At the HSE12s level, Au2 In1 Sn1 in P4/mmm, tetragonal (remark: doubtful) shows an avg. Fermi velocity v<sub>F</sub> of 11.26 10⁵ m/s. According to DFT-LDA, NbW2Mo4 in I4mm has a density of electronic states g(E) within roughly 0.2 eV on either side of the Fermi level of 0.480 states/eV per atom. At the DFT (PBEsol) level, S3 Sn1 Sr2 in C2/m, monoclinic shows a formation energy of -1.6 eV atom⁻¹. At the HSE06 hybrid DFT level, Ca1 Mn2 O5 in Pmmn, orthorhombic shows a calculated minimum direct band gap of 1.892 eV and a maximum local spin moment of 2.826 μB. According to HSE06 hybrid DFT, As1 Ni3 Sr4 in Pmm2, orthorhombic has a calculated band gap of 0.0 eV. According to HSE06 hybrid DFT, ordered AlAs<sub>0.25</sub>Sb<sub>0.75</sub> in I-42m, tetragonal has a calculated minimum direct band gap of 1.675 eV and a hole effective mass (harmonic mean over directions) of 0.210 m0. At the PET-OMat-S (machine-learned potential) level, Pt1 Si1 Zn2 in P6<sub>3</sub>/mmc, hexagonal (remark: without LO-TO splitting) shows a highest phonon wavenumber at q = 0 (without LO–TO splitting) of 330 cm-1. At the DFT (PBEsol) level, Re3 Si1 in Pm-3n, cubic shows a density of electronic states g(E) within roughly 0.2 eV on either side of the Fermi level of 0.927 states/eV per atom.